Simulation summary

Crystal  Case  Method  Result
gaseous Ge(OMe)4⁺  doublet, cation of: tetramethoxygermane  ωB97X-D3(BJ)  shortest Ge-O distance (center to ligand) 1.710 Å; longest Ge-O distance (center to ligand) 1.982 Å; smallest O-Ge-O angle 97 degrees; largest O-Ge-O angle 118 degrees
gaseous Ge(OH)(dmamp)  name: (1-dimethylamino-2-methyl-2-propoxo)(hydroxo)germanium  ωB97X-D3(BJ)  shortest Ge-O distance (center to ligand) 1.824 Å; longest Ge-O distance (center to ligand) 1.845 Å; Ge-N distance 2.178 Å; smallest N-Ge-O angle 80 degrees; largest N-Ge-O angle 87 degrees; O-Ge-O angle 99 degrees
gaseous Ge(OAc)2  -  PBE0-D3(BJ)  shortest Ge-O distance (centre to ligand) 1.972 Å; longest Ge-O distance (centre to ligand) 2.213 Å; intrinsic atomic orbital charge on the central Ge 0.86 e; Bader charge on the central Ge 1.35 e
gaseous [Ge(OMe)2]2  -  PBE0-D3(BJ)  shortest Ge-O distance (centre to ligand) 1.793 Å; longest Ge-O distance (centre to ligand) 2.011 Å; intrinsic atomic orbital charge on the central Ge 0.80 e; Bader charge on the central Ge 1.34 e; distance between the two central atoms 3.176 Å
gaseous Ge(OH)(OtBu)  name: (tert-butoxo)(hydroxo)germanium  ωB97X-D3(BJ)  shortest Ge-O distance (center to ligand) 1.779 Å; longest Ge-O distance (center to ligand) 1.793 Å; O-Ge-O angle 94 degrees